DFT results

formula & space group & functional & result \\
\hline
AuSb$_{5}$ & C2/m & r2SCAN+rVV10 & ⟨V$_{Bader}$⟩(Au) 25.0 Å³; ⟨V$_{Bader}$⟩(Sb) 27.1 Å³ \\
NbCa$_{5}$N$_{4}$F$_{2}$ & Amm2 & r2SCAN & mean atoms-in-molecules (AIM) charge on Ca 1.45 e; mean atoms-in-molecules (AIM) charge on Nb 2.24 e; mean atoms-in-molecules (AIM) charge on N -1.83 e \\